Simulation summary

Crystal; Symmetry; System; Method; Magnetic moment [μB/atom]
Ba4Mg3NiF16; Cm; -; r2SCAN; 0.08
VW2MoS8; P3m1, trigonal; at 0.5 GPa; LDA; 0.00